Calculated properties

YSc3InN5 (space group Imm2, no. 44) by DFT-HSE06 => formation enthalpy -1.52 eV per atom
CsH2N (space group Cm, no. 8) by DFT-r2SCAN (remark: without LO-TO splitting) => ω_max(Γ) 3435 cm⁻¹
ordered Ba0.5Ca0.5F2 (space group Cmcm, no. 63) by PET-MAD-S 1.6 (machine-learned potential) => formation enthalpy -4.13 eV per atom
CrMoPt4 (space group P4/mmm, no. 123) by DFT-r2SCAN => mean density of states in a window of roughly ±0.4 eV centred on EF 0.836 states/eV per atom, maximum phonon frequency at Γ (simulation cell) 284.7 cm⁻¹
VRuFe4 (space group F-43m), on the lattice of TaRuFe4 by AM05 (remark: doubtful) => net spin moment 1.26 μB per atom
Sc2RuIr (space group Cmmm, no. 65) by DFT (LDA) => mean density of states in a window of roughly ±0.4 eV centred on EF 0.549 states/eV per atom
CaAlGa3O7 (space group P1, no. 1), +2% uniaxial strain along [010] by DFT-PBEsol (remark: doubtful: the cell isn't fully relaxed; without LO-TO splitting) => ω_max(Γ) 852 cm⁻¹
L10 PdCu by AM05 => lowest Γ-point phonon frequency excluding acoustic modes (imaginary reported as negative) 230.4 cm⁻¹
Mo3Sb (space group Pm-3n, no. 223) by DFT-HSE06 => mean density of states in a window of roughly ±0.2 eV centred on EF 0.524 states/eV per atom, modulus of rigidity (Hill average) 116.6 GPa, Hill-averaged Young's modulus 302.9 GPa, C11 447.9 GPa, C12 152.2 GPa, C44 99.43 GPa
LaPdGa2Si (space group Imm2, no. 44) by DFT-PBEsol (remark: without LO-TO splitting) => ω_max(Γ) 334 cm⁻¹
delafossite YCuO2 (space group R-3m, no. 166) by MACE-MPA-0 (machine-learned potential) => mean atomic volume 15.9 A^3/atom
Pd3AgCu2 (space group P-3m1), +3.6% shear strain between [11-20] and [0001] by DFT-r2SCAN => mean nearest-neighbor separation 2.605 angstrom, smallest first-neighbour distance of copper 2.573 angstrom, longest center-to-vertex distance in the Cu coordination polyhedron 2.754 angstrom
chalcopyrite magnesium silicon diphosphide (space group I-42d, no. 122), +2.25% shear strain between [100] and [001] by DSH => calculated band-gap energy 2.17 eV; vs expt.: unstrained MgSiP2 (chalcopyrite, I-42d): band gap = 2.03 eV (298 K, pseudodirect, E perpendicular to c, photoconductivity)
Cd6S3SeTe2 (space group P3m1) by DFT-HSE06 => calculated Eg (direct) 0.729 eV, directionally averaged hole effective mass (harmonic mean) 0.315 m_0
LiSrP (space group P-6m2) by DFT-HSE06 => calculated band-gap energy 1.44 eV
ordered Mg0.6Zn0.4O (space group I4/mmm, no. 139) by B3LYP => calculated band-gap energy 4.44 eV